Computed values

HSE06 run on tetragonal Tl2CdF4 (I4/mmm) finished: volume = 19.6 Å³/atom
DD-r²SCANH with spin-orbit coupling run on monoclinic HfTiN2Cl2 (P21/m) finished: excess of the least direct gap over the band gap by DD-r2SCANH = 0.00 eV
r²SCAN run on orthorhombic Lu3Pt4Si4 (Immm) finished: density = 12.61 g/cm³, energy above competing phases = 30 meV/atom, cohesive energy = 6.10 eV/atom, states at Fermi level = 0.27 per eV per atom
r²SCAN run on CuCo2InTe4 (I-42m) finished: formation energy = -0.19 eV/atom
r²SCAN run on LiLa2RuO6 (P42/n) finished: largest altermagnetic splitting = 0.09 eV, mean altermagnetic splitting = 0.013 eV, lead of the best altermagnetic order over the best other = 0.7 meV per magnetic atom
PBE run on tetragonal Cs3NiO2 (P42/mnm) finished: volume = 28.9 Å³/atom
r²SCAN run on LiCaC2N (C2/m) finished: density = 2.26 g/cm³, cohesive energy = 5.26 eV/atom
r²SCAN+U run on A-site-ordered perovskite DyCu3Fe4O12 finished: formation energy = -1.62 eV/atom